gaseous tricarbonyl(methylcyclopentadienyl)manganese (Mn(MeCp)(CO)3), C atom (bonded to O and Mn; one of 3 alike), isolated molecule by HSE06 ΔSCF on r2SCAN+rVV10 geometries (remark: its lab check passed, but lacked some of these elements) → binding energy E_b of the carbon 1s level with respect to the vacuum level on a scale anchored to one measured peak 293.02 eV, shift in C 1s core ionisation energy relative to carbon attached to 4 H in CH4 gas 2.18 eV
Cl-covered Si(001)-2×1, reaction SiH3(g) + Cl* → SiH3Cl(g) (abstraction by a radical) at a surface Si atom, 2.36 nm² cell by r2SCAN+rVV10 (remark: this method missed its lab check on barriers; a barrierless path may exist) → barrier height referenced to the adsorbed state 0.12 eV, apparent barrier referenced to separated reactants -0.01 eV, energy barrier of the reverse surface reaction, from adsorbed products 0.72 eV, overall barrier height, largest energy difference between any state and a later, higher one, counting desorption 0.25 eV